Simulation summary

[DFT (r2SCAN)] LaTiTaO₆ [P3̄1c], +1% biaxial strain in the (0001) plane, other dimensions held: mean NN distance = 2.031 Å, shortest O–neighbor distance in the first coordination shell = 1.973 Å, longest O bond length in the first coordination shell = 1.991 Å
[SevenNet-l3i5 (machine-learned potential)] Ba₃La₄Se₉ [R3]: lowest optical phonon frequency at Γ (imaginary shown as negative) = 41.63 cm^-1